Simulation summary

monoclinic AgCu2Ga5 (Cm, #8) | GGA-PBEsol | DOS within ~0.2 eV of E_F: 0.292 states/eV per atom
rhombohedral Mg4Pd3Cu (R-3m, #166) | LDA | DOS within ~0.2 eV of E_F: 0.359 states/eV per atom
TaZn7 (Fm-3m), -1.5% uniaxial strain along [111] | r²SCAN | DOS within ~0.2 eV of E_F: 0.248 states/eV per atom | σ (uniaxial, tension positive): -2.519 GPa
HfZrIr2Co2Cd2 (P-4m2) | HSE06 | DOS within ~0.2 eV of E_F: 0.121 states/eV per atom
cubic YRu (Pm-3m, #221), -2.25% uniaxial strain along [111] | M11-L | DOS within ~0.2 eV of E_F: 0.580 states/eV per atom | avg. Fermi velocity v_F: 7.688 10⁵ m/s
W2Ta3Ni (P4/mmm), +4.5% shear strain between [001] and [100] | r2SCAN+SOC | DOS within ~0.2 eV of E_F: 0.913 states/eV per atom | strain energy: 7.217 meV atom⁻¹ | τ: 3.234 GPa
rhombohedral ScRh4Al3 (R-3m, #166) | LDA | DOS within ~0.2 eV of E_F: 0.277 states/eV per atom
trigonal Co2Pt (P-3m1, #164), +2% biaxial strain in the (0001) plane | PBEsol+SOC | DOS within ~0.2 eV of E_F: 0.952 states/eV per atom | maximum local spin moment: 1.774 μB | maximum absolute local orbital moment: 0.094 μB
tetragonal BaInTe2F (P4/mmm, #123) | TASK | DOS within ~0.2 eV of E_F: 0.232 states/eV per atom
tetragonal MgScAl6 (P4/mmm, #123), +0.5% biaxial strain in the (001) plane | MS-B86bl | DOS within ~0.2 eV of E_F: 0.411 states/eV per atom | strain energy: 1.100 meV atom⁻¹ | average in-plane stress (σ_xx + σ_yy)/2 (tensile > 0): 0.876 GPa
monoclinic NiAuSn2 (P21/m, #11) | HSE06 | DOS within ~0.2 eV of E_F: 0.265 states/eV per atom
HfBr2Cl (Amm2) | rev-vdW-DF2 | DOS within ~0.2 eV of E_F: 0.478 states/eV per atom
MnFe3PtNi (Pmm2), at 2.5 GPa | HSE06 | DOS within ~0.2 eV of E_F: 0.243 states/eV per atom | spin polarization around the Fermi energy: -15.15 % | maximum local spin moment: 3.888 μB
Rh4Fe (R-3m), at 12 GPa | TASK | DOS within ~0.2 eV of E_F: 1.099 states/eV per atom
SbS2H (R3m) | rVV10 | DOS within ~0.2 eV of E_F: 0.715 states/eV per atom | avg. Fermi velocity v_F: 4.124 10⁵ m/s
BaLaTi2O6 (P4/mmm), at 5 GPa | v2-sregTM | DOS within ~0.2 eV of E_F: 0.265 states/eV per atom
tetragonal TiW2Mn (P4/nmm, #129) | GGA-PBEsol | DOS within ~0.2 eV of E_F: 0.572 states/eV per atom
monoclinic CoGe | HSE06 | DOS within ~0.2 eV of E_F: 0.281 states/eV per atom
TiAl5TaMn2 (Cm) | LDA | DOS within ~0.2 eV of E_F: 0.704 states/eV per atom
trigonal SrRu2Se6 (P-31m, #162) | r²SCAN | DOS within ~0.2 eV of E_F: 0.323 states/eV per atom
MgPdGa (I4mm) | r²SCAN | DOS within ~0.2 eV of E_F: 0.270 states/eV per atom | avg. Fermi velocity v_F: 8.847 10⁵ m/s | Hill shear modulus: 42.27 GPa | polycrystalline Young's modulus (Hill): 110.4 GPa | second-order elastic constant C11: 132.3 GPa | second-order elastic constant C12: 102.3 GPa
tetragonal Pb2SnZnSe4 (P4/mmm, #123), on the lattice of Pb2SnZnS4 | WC | DOS within ~0.2 eV of E_F: 0.112 states/eV per atom
MgAu2CoC (P4/mmm) | HSE06 (remark: doubtful: the run may have ended in a false, metastable or unconverged electronic or spin state) | DOS within ~0.2 eV of E_F: 0.181 states/eV per atom | spin polarization around the Fermi energy: -35.76 % | Hill shear modulus: 36.40 GPa | polycrystalline Young's modulus (Hill): 99.48 GPa | second-order elastic constant C11: 235.6 GPa | second-order elastic constant C12: 77.04 GPa
rhombohedral Ni3InSnS2 (R-3m, #166), +1.5% biaxial strain in the (0001) plane, other dimensions held | HSE06 | DOS within ~0.2 eV of E_F: 0.309 states/eV per atom | strain energy: 3.848 meV atom⁻¹ | average in-plane stress (σ_xx + σ_yy)/2 (tensile > 0): 2.492 GPa